Simulation summary

Q: What does r2SCAN+rVV10 give for BaBeCl4 [I4_1/a, #88]?
A: The magnetic moment is 0.0 μB per atom.

Q: What does r2SCAN, for the best-conducting or the mean polarisation give for Mg2Cu [Pnma, #62] (wavelength: 633, thickness: 10)?
A: The energy of the lowest plasmon for the best-conducting or the mean polarisation is 10.72 eV.

Task: estimate the GGA-PBEsol result for LuBe5 [P6/mmm, #191].
Answer: logarithmic mean energy of the phonons that couple 30.1 meV, London penetration depth without defects 45 nm, coherence length without defects 2442 nm and product of λ and the phonons' mean square energy 787 meV²

Q: What does r2SCAN with independent particles and HSE06's gap, where absorption reaches 1 per μm give for Mg2P2Se6 [R-3, #148] (remark: 0.48 eV above the gap)?
A: The photon energy at which absorption reaches 1 per μm is 3.51 eV.

Q: What does r2SCAN+rVV10 give for CaAl2Te4 [C2/c, #15]?
A: The volume is 34 Å³ per atom.

Task: estimate the HSE06 hybrid DFT result for Sr7CaSi4S16 [P1, #1].
Answer: calculated band gap 4.0 eV

Q: What does r2SCAN+rVV10 give for Cs2Au [I4/mmm]?
A: The formation energy is -0.2 eV per atom.

Q: What does rev-vdW-DF2 give for WSeS [P-6m2]?
A: The volume is 19 Å³ per atom.

Q: What does r2SCAN meta-GGA give for ThRuSn [Pnma, #62]?
A: The Fermi velocity is 2.79 10⁵ m/s.

Q: What does r2SCAN meta-GGA give for Pd2Te [Cmcm]?
A: The root-mean-square Fermi velocity is 4.68 10⁵ m/s and the mean plasma frequency within the layers in r2SCAN is 4.31 eV.

Q: What does r2SCAN meta-GGA give for Lu3S4 [I4/mmm]?
A: The volume is 22 Å³ per atom.

Task: estimate the r2SCAN meta-GGA result for YPO4 [I4_1/a, #88].
Answer: formation energy -3.2 eV per atom

Q: What does DD-RSH-CAM with spin-orbit coupling give for RbNbCl6 [R-3, #148]?
A: The calculated excess of the least direct gap over the band gap by DD-RSH-CAM is 0.05 eV.

Task: estimate the r2SCAN+rVV10 result for Sn4SeBr6 [Cm, #8].
Answer: formation energy -0.7 eV per atom

Task: estimate the r2SCAN, for the best-conducting or the mean polarisation result for SrPdGa [Pnma, #62].
Answer: energy of the lowest plasmon for the best-conducting or the mean polarisation 11.80 eV

Task: estimate the r2SCAN meta-GGA result for LaPt2Al2 [I4/mmm, #139].
Answer: density 9.82 g/cm³ and states at Fermi level 0.647 per eV per atom

Q: What does isotropic Eliashberg theory in PBEsol give for SrNiSn2 [Cmcm]?
A: The superconducting temperature by isotropic Eliashberg theory is 0.3 K.

Q: What does r2SCAN meta-GGA give for TaMo [Pm-3m, #221]?
A: The density is 13.83 g/cm³, the cohesive energy is 6.99 eV/atom and the states at Fermi level is 0.572 per eV per atom.

Q: What does GGA-PBEsol give for KNi2As2 [I4/mmm, #139] (wavelength: 633, thickness: 10)?
A: The least plasma energy over polarisations is 1.59 eV, the ratio of the second-greatest to the greatest of the three principal plasma energies is 1, the reflectance at 633 nm is 49 %, the plasmonic quality −ε1/ε2 at 633 nm is 0.26, the lightness L* is 69 and the redness a* is 10.

Task: estimate the DFT-LDA result for PtB [P-3m1, #164].
Answer: depth of absorption at 30.4 nm by TDDFT 12.7 nm, depth of absorption at 58.4 nm by TDDFT 5.5 nm, reflectance at 30.4 nm by TDDFT 2.14 % and reflectance at 58.4 nm by TDDFT 25.1 %

Task: estimate the GGA-PBEsol result for LiMg2In2 [Cmcm, #63] (wavelength: 300, thickness: 10).
Answer: least plasma energy over polarisations 4.13 eV, ratio of the second-greatest to the greatest of the three principal plasma energies 0.88, reflectance at 300 nm 83 %, plasmonic quality −ε1/ε2 at 300 nm 3.39, lightness L* 93 and redness a* 0.00

Q: What does r2SCAN meta-GGA give for Al(HF2)F2 [Cccm, #66]?
A: The volume is 10 Å³ per atom.

Task: estimate the r2SCAN meta-GGA result for Tl4SnS3 [I4cm, #108].
Answer: density 7.60 g/cm³, energy above competing phases 59 meV/atom and cohesive energy 2.95 eV/atom
Experiment gives Tl4SnS3 (P4/ncc) a density of 7.85 g/cm³ (directly measured density).

Task: estimate the r2SCAN meta-GGA result for ZnAl2Se4 [I-4].
Answer: static permittivity behind the polarons 8.3